Calculated properties

r2SCAN+rVV10 gives an Pt(100) substrate with a pseudomorphic Ni coating a biaxial misfit strain relative to the film's own fcc (100) plane (tensile positive) of 13.3 % and a misfit strain εm, bcc (100) reference at equal volume per atom (tensile positive) of 0.9 %.
r2SCAN+rVV10 predicts that pseudomorphic Cu on Co(0001) has a biaxial misfit strain relative to the film's own fcc (111) plane (tensile positive) of -2.1 %.